Computed values

At the GFN1-xTB (tight binding) level, Sn₃CSi₂₀ (P3m1) shows a mixing energy relative to SnSi₅ and CSi₅ in the P3m1 structure of -31.41 meV atom⁻¹. At the r2SCAN meta-GGA level, a (010) slab of VNbO₅ (Cm) (film thickness 3.7 Å) shows an ionisation energy of 7.15 eV. According to PET-MAD-S 1.6 (machine-learned potential), a neutral C-site vacancy (V_C) (site 2 of 3) in Nb₂Hf₃C₅ (C2/m) (30-atom cell, μi = μi(pure element)) has an E_f of 1.46 eV. According to r2SCAN+SOC, Mo3CP2 (R32) has a density of states within about 0.4 eV of the Fermi energy of 0.412 states/eV per atom.